DFT results

formula  symmetry  system  functional  remark  result
reaction Al(CH3)3* → Al(CH3)2* + CH3* on Al-terminated RuAl(100) precovered with 3.1 (Cp) per nm²  -  1.61 nm² cell  r2SCAN+rVV10//rev-vdW-DF2  the same calculation in rev-vdW-DF2 missed its lab check on clean surfaces' barriers; the barrier may be far too high, as the path may not begin at the reactant's lowest pose; it binds differently on the clean surface; the clean surface's cell may differ in width  energy of the transition state less that on the clean surface, both relative to the gas 1.58 eV
Zn2SnO4  P4122, no. 91  P dopant on a Sn site (P_Sn)  DD-RSH-CAM  this method missed its lab check  highest stable charge 1 e; lowest stable charge 0.00 e
H interstitial in amorphous In-Ga-Sn-O (In:Ga:Sn = 4:1:1)  -  mean over sites, Fermi level at the conduction band minimum, against ½H2  DD-PBE0  a learned potential made the glass; not checked against measurements  formation energy (charge +1) -0.92 eV; formation energy (charge -1, counting only the hydride at -1) 1.21 eV
reaction CoCp(CO)2* → Co(cyclo[CCHCHCHCH])(CO)2* + H* on Co/Si-terminated CoSi(100) precovered with 5.1 CH3 per nm²  -  1.56 nm² cell  harmonic transition-state theory on RPBE//rev-vdW-DF2  may be too fast, as any rise to the separated fragments isn't counted  log10 of the reaction probability per collision from the gas (300 °C, if the layer doesn't block it) -11.6